Computed values

According to r2SCAN+U, CaCo2O2(PO4)2 [Fddd, no. 70] has a net spin moment of 0.36 μ_B/atom.

According to r²SCAN, BaSr6Ir [C2/c] has a net spin moment of 0.07 μ_B/atom.

At the r²SCAN level, KVNiAs2 [I-4m2, no. 119] shows a net spin moment of 0.00 μ_B/atom.

At the r2SCAN+U+rVV10 level, RbTlMoBr6 [P-31c] shows a net spin moment of 0.22 μ_B/atom.

According to r²SCAN, Sr3PuRe2N8 [P-3m1] has a net spin moment of 0.00 μ_B/atom.

According to r²SCAN, Ru2VGe [Fm-3m, no. 225] has a net spin moment of 0.25 μ_B/atom.

At the r²SCAN level, Sr4CuZnW2O12 [P4/m, no. 83] shows a net spin moment of 0.00 μ_B/atom.

According to r²SCAN, β-YbBO3 has a net spin moment of 0.20 μ_B/atom.